Calculated properties

Within HSE06+D3(BJ), VO3 (space group C2/m) is found to have a theoretical HOMO-LUMO gap of 1.968 eV and a maximum local spin moment of 0.663 μB.

Within r²SCAN, As(Si) in Rh4BaSi4 (space group I4/m) (substituted fraction x = 1/12) is found to have a near-Fermi-level density of states (DOS, window half-width ≈ 0.4 eV) of 0.308 states/eV per atom.

The (010) surface of Sn2Ge3Te5 (space group Cm) (4.3 Å thick film) was studied in HSE (remark: doubtful: it includes the strain energy of another functional's geometry), where its surface energy γ equals 0.15 J/m^2.

Fe3Ti2As2 (space group R3m) was studied in HSE, where its theoretical largest energy gap near the Fermi level equals 1.838 eV and its theoretical HOMO-LUMO gap equals 1.838 eV.

A (110)-oriented film of Mn2As (~8 Å thick, outermost Mn replaced by Co) was studied in optPBE-vdW (remark: doubtful), where its near-Fermi-level density of states (DOS, window half-width ≈ 0.2 eV) equals 0.923 states/eV per atom, its near-EF spin polarization equals -4.59 % and its maximum local spin moment equals 2.418 μB.

Within HSE, Cl(O) (site 1 of 4) in ZnAg2SiO4 (space group Pc) (substituted fraction x = 1/16) is found to have a theoretical largest energy gap near the Fermi level of 1.971 eV and a theoretical HOMO-LUMO gap of 0.000 eV.

Pb(Bi) in Bi2OS2 (space group Ibam) (substituted fraction x = 1/12) was studied in HSE (remark: doubtful: it includes the strain energy of another functional's geometry), where its substitution energy E_sub equals 0.91 eV.

Within GGA-PBEsol, SnGa2Sc5 (space group Fmmm) is found to have a near-Fermi-level density of states (DOS, window half-width ≈ 0.4 eV) of 1.101 states/eV per atom.

Neutral V(Al) (site 6 of 8) in Al8Rh2Ir (space group P1) (33-atom supercell, referenced to the pure elements) was studied in r2SCAN+SOC (remark: doubtful: it includes the strain energy of another functional's geometry), where its energy of formation equals 1.34 eV.

Hg3Te2Se (space group Pm) was studied in PET-OMat-S+D3(BJ) (machine-learned potential), where its E_mix (ref. HgSe and HgTe, both R3m) equals 4.627 meV per atom.

Neutral V(As) (site 2 of 6) in Al3In4As6Sb (space group Cm) (42-atom supercell, referenced to the pure elements) was studied in HSE (remark: doubtful: it includes the strain energy of another functional's geometry), where its energy of formation equals 3.16 eV.

Mg(Ag) (site 3 of 3) in Cu2Ag5 (space group I4/mmm) (substituted fraction x = 1/25) was studied in r²SCAN, where its average distance from the dopant site to its 12 nearest neighbors equals 2.903 Å and its volumetric strain based on volume per atom equals 0.145 %.

Within SevenNet-l3i5 (machine-learned potential), neutral V(Mg) in ZnCd3Mg2Te6 (space group P-4m2) (24-atom supercell, referenced to the pure elements) is found to have an energy of formation of 2.56 eV.

The (11-20) surface of BiRbF6 (space group R-3) (11.7 Å thick film) was studied in HISS, where its conduction band minimum below the vacuum level equals 6.02 eV.

Within HSE, the (100) surface of Bi2HgSn2 (space group P4/mbm) (12.9 Å thick film) is found to have a theoretical band gap of 0.00 eV.

Within r²SCAN, neutral V(Sc) (site 1 of 2) in SnSc4C2Se (space group P-6m2) (32-atom supercell, referenced to the pure elements) is found to have an energy of formation of 6.44 eV.